Calculated properties

Q: What does PBEsol on r2SCAN geometries give for random bcc W0.833Ti0.167 at a shear displacement of b/2 on the (110) plane (b = 1/2[1-11]) (segregation not included) (remark: not checked against measurements)?
A: The generalized stacking fault energy is 1686 mJ/m².

Q: What does PBEsol ΔSCF on HSE06 geometries give for an O atom (bonded to 2 Al at 1.74 to 1.75 Å with an angle of 107°; 3.7 Å from the defect's centre; 5.4 Å into the amorphous Al2O3 from the interface) at interstitial H (charge -1; 5.4 Å into the amorphous Al2O3 from the interface) in a stack of amorphous Al2O3 on amorphous SiO2 (remark: atoms' shifts narrowly missed their lab check; one small model of the interface; includes a wider rearrangement of the stack; atoms move off their sites)?
A: The core-level O 1s binding-energy shift (relative to the mean line inside the amorphous Al2O3 without the defect) is -1.24 eV, the initial-state part of the O 1s shift (relative to the mean line inside the amorphous Al2O3 without the defect) is -0.98 eV and the final-state (screening) part of the O 1s shift (relative to the mean line inside the amorphous Al2O3 without the defect) is -0.26 eV.